Computed values

DD-r2SCAN predicts that the (Sr_Zr–H_i) defect complex in monoclinic zirconium(IV) oxide (space group P2_1/c) (lowest-energy configuration for each charge state) (remark: not checked against measurements) has a lowest eigenvalue of the elastic dipole tensor in charge state -1, with the Fermi level at the VBM (positive for lattice expansion) of 16.3 eV, an elastic dipole tensor, middle principal component, q = -1, E_F at VBM, positive if the defect expands the lattice of 21.5 eV and a highest elastic dipole principal value for the defect with charge -1, Fermi level at the top of the valence band (expansion positive) of 26.3 eV. r²SCAN gives As on Si's site next to N on C's site in 4H-SiC (space group P63mc) (in its lowest form at each charge) (remark: not checked against measurements) a lowest principal elastic dipole moment at charge 0 (positive sign: defect expands the lattice) of 0.3 eV, an intermediate principal elastic dipole component, charge 0 (sign convention: positive = expansive) of 1.6 eV and a highest principal component of the elastic dipole tensor, P_max (charge state 0, positive for expansion of the host) of 21.7 eV.